Calculated properties

Formula	Symmetry	Case	Theory	Result
Ni-Au-Sn compound NiAuSn6	#148	-	r2SCAN+rVV10	density of states within about 0.2 eV of the Fermi level 0.387 states/eV per atom
calcium hydride iodide	#129	-	HSE06+D3	calculated band gap 4.37 eV
Sc3Ga2N5 (scandium gallium nitride)	#71	(010) slab, 8.9 Å film	GGA-PBEsol	surface energy 1.06 J/m²
MgRh2Si	Cmcm	neutral Mg vacancy, 24-atom cell	HSE	density of states within about 0.4 eV of the Fermi level 0.371 states/eV per atom
La2InSi2	P4/mbm	Ga substituting for Si, 1 in 12	r2SCAN+SOC	density of states within about 0.4 eV of the Fermi level 0.434 states/eV per atom
mitrofanovite Pt3Te4	-	Pd-for-Pt substitution (PdPt) (next to 6 Te), 16.7% Pd	rVV10	density of states within about 0.4 eV of the Fermi level 0.402 states/eV per atom
Pt-Au-Sn compound Pt2AuSn6	#162	(10-10) slab, 17.3 Å film	GGA-PBEsol	density of states within about 0.2 eV of the Fermi level 0.455 states/eV per atom
CaLa2HfO6 (calcium lanthanum hafnium oxide)	#14	(010) slab, 11.9 Å film	HISS+SOC	calculated band gap 5.13 eV
CuAl3As2Se2	P-4m2	Sb substituting for As, 1 in 8	M06-HF	calculated widest gap near the Fermi level 6.387 eV; calculated gap between filled and empty levels 6.387 eV
YZr5N6 (yttrium zirconium nitride)	#12	-	GGA-PBEsol	formation energy -1.92 eV per atom
TaVGe (tantalum vanadium germanide)	#62	(010) slab, 5.1 Å film	r²SCAN	work function 3.87 eV
Cu4Zn3	R-3	Al substituting for Zn, 8.33% Al	r²SCAN	density of states within about 0.4 eV of the Fermi level 0.255 states/eV per atom